ωB97M-V/SMD//B3LYP-D4 gives HF-induced splitting of Ti(OH)$_{2}$F-OTi(OH)$_{3}$ (TiO$_{2}$ model cluster) at its Ti–O bond under aqueous conditions (extra explicit waters: 3, etchant: 1 M, path: new group binds to the metal first) (remark: this method missed its lab check; the metal has fewer neighbors than in many solids, so may react far more easily than its film; the metal may hold too few waters; ωB97M-V's barriers on metals are below measured ones; forms with a further bridge, which can be much lower, were left out) a Gibbs energy of activation at 25 °C taken as the largest increase from the reactants or any preceding minimum of 47.5 kJ/mol and a log10 k (Eyring, per bond, k in s⁻¹, 25 °C, 1 M etchant) of 4.5.